Formula, Case, Functional, Remark, "Al 2p3/2 core ionization energy (relative to the vacuum level of the surface with no adsorbate, calibrated using one experimental peak) [eV]"
a-Al₂O₃ with F coverage of 7.2 nm⁻², "surface Al atom (bonded to F and 3 O, and to Cl of the adsorbate; 1.6 Å below the adsorbate-free surface's top heavy atom) beside intact adsorbed AlMe2Cl, adsorbed at a surface density of 0.90 × 10¹⁴ per cm²", r²SCAN ΔSCF on r²SCAN+rVV10 geometries, "its lab check passed, but had no case like this; one small patch, and a learned potential made the glass; the surface is metastable, as it has a lower form; its calibration, in a metal, may not carry over; a bond of the surface opens", 81.79